Computed values

| crystal | symmetry | system | method | surface energy [J/m²] |
|---|---|---|---|---|
| NbO | Pm-3m, No. 221 | (310) face | r²SCAN | 2.04 |